DFT results

monoclinic In3Sb3SeTe5S3 (Cm, #8) / PBE+D3 / enthalpy of mixing ΔH_mix from the Cm end members In3Sb3SeTe8 and In3Sb3SeS8: 22.98 meV/atom
monoclinic In3Sb3SeTe4S4 (Cm, #8) / DFT-PBE (remark: doubtful: it includes the strain energy of another functional's geometry) / enthalpy of mixing ΔH_mix from the Cm end members In3Sb3SeTe8 and In3Sb3SeS8: 16.42 meV/atom
In3Sb3SeTe2S6 (Cm) / MS2 (remark: doubtful: it includes the strain energy of another functional's geometry) / enthalpy of mixing ΔH_mix from the Cm end members In3Sb3SeTe8 and In3Sb3SeS8: 24.25 meV/atom